Computed values

Be2CdZn3Se6 [P3m1] | r²SCAN | mh* (harmonic average over directions) 0.547 m0
monoclinic K4 O3 Pd2 S3 [#8] | SevenNet-l3i5 (machine-learned potential) | modulus of rigidity (Hill average) 14.96 GPa | Young's modulus E in the Hill approximation 39.88 GPa | Γ-point frequency of the computational cell's topmost phonon branch 428.0 1/cm | K2PdO3–K2PdS3 mixing energy (C2/m endmembers as reference) 68.84 meV atom⁻¹ | Voigt-Reuss-Hill Poisson ratio ν_VRH 0.333 | aggregate compressional wave velocity VP 4.118 km/s
NiCu2Sn4 [C2/m] | GGA-PBEsol | electronic density of states near the Fermi level (within about 0.2 eV) 0.353 states/eV per atom | modulus of rigidity (Hill average) 41.35 GPa | Young's modulus E in the Hill approximation 108.2 GPa | Voigt-Reuss-Hill Poisson ratio ν_VRH 0.308 | aggregate compressional wave velocity VP 4.204 km/s | aggregate shear-wave velocity VS 2.214 km/s
rhombohedral scandium indium yttrium nitride (Sc2In2YN5) [#160] | r2SCAN+D3(BJ)-ATM | enthalpy of formation -1.26 eV/atom
monoclinic Al1 Ga1 S1 Te2 [#9] | r²SCAN | average bond length from Te to its 3 closest atoms 2.661 angstrom
cubic sodium scandium osmium hydride (NaScOsH6) [#216] | HSE | elastic modulus C44 50.56 GPa | Voigt-Reuss-Hill Poisson ratio ν_VRH 0.230 | aggregate compressional wave velocity VP 5.186 km/s | aggregate shear-wave velocity VS 3.070 km/s | Debye temperature ΘD from the average sound velocity 494.9 K
CsRb2NbSe3Te [Cm] | GGA-PBEsol | modulus of rigidity (Hill average) 6.09 GPa | Young's modulus E in the Hill approximation 15.83 GPa | Γ-point frequency of the computational cell's topmost phonon branch 317.6 1/cm | Voigt-Reuss-Hill Poisson ratio ν_VRH 0.298 | aggregate compressional wave velocity VP 2.260 km/s | aggregate shear-wave velocity VS 1.211 km/s
rhombohedral lead mercury selenide (PbHgSe2) [#160] | DFT-LDA | elastic modulus C13 16.43 GPa | elastic modulus C33 38.42 GPa | elastic modulus C44 5.11 GPa | Voigt-Reuss-Hill Poisson ratio ν_VRH 0.356